Calculated properties

Crystal  Symmetry  System  Method  Remark  Result  observed
cubic TaCo₂  Fd3̄m, #227  using the TaV₂ cell parameters  DFT-PBE  -  average DOS within approximately ±0.2 eV of the Fermi level 1.957 states/eV per atom  -
trigonal InGaNSb  P3m1, #156  (0001)-plane biaxial strain: -3%, cell clamped out of plane  LAK  -  average DOS within approximately ±0.2 eV of the Fermi level 0.187 states/eV per atom  -
SnSi4Ge5  R3m  -3% biaxial strain in the (0001) plane, other dimensions held  GFN1-xTB (tight binding)  -  average DOS within approximately ±0.2 eV of the Fermi level 0.103 states/eV per atom  -
orthorhombic GeHfCSn  Pmm2, #25  -  DFT-PBE  -  average DOS within approximately ±0.2 eV of the Fermi level 0.524 states/eV per atom; average v_F 4.185 10⁵ m/s  -
orthorhombic FeCoB  Ima2, #46  (001) plane strained biaxially by -0.75%  DFT-PBEsol  -  average DOS within approximately ±0.2 eV of the Fermi level 0.732 states/eV per atom; spin polarization around the Fermi energy -23.34 %; max. atomic spin moment m_s 1.874 Bohr magnetons; elastic strain energy 1.442 meV per atom; mean biaxial stress (tension positive) -3.548 GPa  -
PtMoSe2Te2  Pm  -  TPSS  -  average DOS within approximately ±0.2 eV of the Fermi level 0.653 states/eV per atom  -
A15 V₃Si  -  (001) plane strained biaxially by +0.5%  DFT-PBEsol  doubtful: the average over energy may be far from the value at the Fermi level itself, and can even change the other way  average DOS within approximately ±0.2 eV of the Fermi level 1.481 states/eV per atom  -
EuIrGe3  I4mm  -  DFT-PBEsol  -  average DOS within approximately ±0.2 eV of the Fermi level 1.090 states/eV per atom; spin polarization around the Fermi energy 71.95 %; max. atomic spin moment m_s 6.469 Bohr magnetons  -
cubic InTe  F4̄3m, #216  -  revPBE  -  average DOS within approximately ±0.2 eV of the Fermi level 0.818 states/eV per atom; average v_F 4.020 10⁵ m/s  -
D022 TaAl₃  -  -  DFT-PBEsol  -  average DOS within approximately ±0.2 eV of the Fermi level 0.157 states/eV per atom; average v_F 3.432 10⁵ m/s  -
tetragonal Hf₄ZnSi  I422, #97  under uniaxial strain of +2% in the [110] direction, other dimensions fixed  DFT-PBE  -  average DOS within approximately ±0.2 eV of the Fermi level 1.038 states/eV per atom; elastic strain energy 4.524 meV per atom; uniaxial stress (tension positive) 3.821 GPa  -
HfCrTiN3  Imm2  -  PBE+rVV10L  -  average DOS within approximately ±0.2 eV of the Fermi level 0.355 states/eV per atom; spin polarization around the Fermi energy -21.64 %; max. atomic spin moment m_s 2.359 Bohr magnetons  -
monoclinic Ti₂IrCu  P2₁/m, #11  -  DFT-r2SCAN  -  average DOS within approximately ±0.2 eV of the Fermi level 0.884 states/eV per atom  -
Pb2GeSi  C2/m  on the lattice of Sn2GeSi  DFT-PBE  -  average DOS within approximately ±0.2 eV of the Fermi level 0.235 states/eV per atom  -
monoclinic Pt₂InSb  P2₁/m, #11  -  DFT-PBE  -  average DOS within approximately ±0.2 eV of the Fermi level 0.458 states/eV per atom  -
tetragonal Ce₂RuBiO₆  P4/mmm, #123  -  DFT (LDA)  doubtful  average DOS within approximately ±0.2 eV of the Fermi level 1.925 states/eV per atom; spin polarization around the Fermi energy 88.04 %; max. atomic spin moment m_s 1.088 Bohr magnetons  -
hexagonal Hg  P6/mmm, #191  +0.8% uniaxial strain parallel to [0001]  DFT-PBE  doubtful  average DOS within approximately ±0.2 eV of the Fermi level 0.148 states/eV per atom  -
rhombohedral NaMoSO  R3m, #160  (0001) plane strained biaxially by +1%  DFT-r2SCAN  -  average DOS within approximately ±0.2 eV of the Fermi level 0.408 states/eV per atom; average v_F 4.629 10⁵ m/s; elastic strain energy 1.820 meV per atom; mean biaxial stress (tension positive) 2.100 GPa  -
monoclinic NiSbTe₄  P2/m, #10  (010) plane strained biaxially by -0.8%  DFT (LDA)  -  average DOS within approximately ±0.2 eV of the Fermi level 0.593 states/eV per atom; elastic strain energy 1.050 meV per atom; mean biaxial stress (tension positive) -0.835 GPa  -
Ba2PtAuAs2  P-6m2  +1.5% biaxial strain in the (11-20) plane  DFT-PBE  -  average DOS within approximately ±0.2 eV of the Fermi level 0.336 states/eV per atom; elastic strain energy 3.129 meV per atom; mean biaxial stress (tension positive) 1.213 GPa  -
hexagonal InPbAsI₂  P6̄m2, #187  -  r2SCAN+rVV10  -  average DOS within approximately ±0.2 eV of the Fermi level 0.041 states/eV per atom  -
rhombohedral TiTaC₂  R3̄m, #166  [112̄0], [0001] shear strain component = +5.4%  DFT (LDA)  -  average DOS within approximately ±0.2 eV of the Fermi level 0.297 states/eV per atom; average v_F 6.662 10⁵ m/s  -
monoclinic SnPdSe₄  P2/m, #10  -  vdW-DF  doubtful: it relaxed to a cell whose proportions differ from the given one's by over 8%  average DOS within approximately ±0.2 eV of the Fermi level 0.116 states/eV per atom  -
GaBAs2  P3m1  -  PW91  doubtful  average DOS within approximately ±0.2 eV of the Fermi level 0.043 states/eV per atom  -
rhombohedral RuCo  R3̄m, #166  -  DFT-r2SCAN  -  average DOS within approximately ±0.2 eV of the Fermi level 1.244 states/eV per atom; average v_F 4.068 10⁵ m/s; spin polarization around the Fermi energy -9.72 %; max. atomic spin moment m_s 1.857 Bohr magnetons  -
cubic MnS  Fm3̄m, #225  under 2 GPa pressure  DFT-r2SCAN  -  average DOS within approximately ±0.2 eV of the Fermi level 0.366 states/eV per atom; average v_F 6.621 10⁵ m/s; spin polarization around the Fermi energy 12.66 %; max. atomic spin moment m_s 4.212 Bohr magnetons  MnS (α, Fm-3m) at ambient pressure: ordered moment = 5 μB (for Mn, 4.2 K)
Cu2NiAl  F-43m  -  DFT-PBEsol  -  average DOS within approximately ±0.2 eV of the Fermi level 0.414 states/eV per atom; average v_F 7.921 10⁵ m/s  -
trigonal Ge₂SiC  P3m1, #156  -  RPBE  doubtful  average DOS within approximately ±0.2 eV of the Fermi level 0.125 states/eV per atom  -
KMo2AgC2  P-6m2  -0.75% uniaxial strain along [0001]  DFT-PBE  -  average DOS within approximately ±0.2 eV of the Fermi level 0.620 states/eV per atom; elastic strain energy 0.598 meV per atom; uniaxial stress (tension positive) -1.279 GPa  -
Ti2S3Se  P3m1  -  DFT-PBE  doubtful  average DOS within approximately ±0.2 eV of the Fermi level 0.202 states/eV per atom  -
YNbSe₆  -  two-dimensional structure  DFT-PBEsol  -  average DOS within approximately ±0.2 eV of the Fermi level 0.262 states/eV per atom  -
rhombohedral Al₂B₂N₃As  R3m, #160  under 3 GPa pressure  r2SCAN+D4  -  average DOS within approximately ±0.2 eV of the Fermi level 0.088 states/eV per atom  -